Calculated properties

We ran DFT-PBEsol on the (100) surface of TlCuBiCl6 (space group C2) (3.5 Å film) and found that its largest spin moment on one atom is 0.471 μB.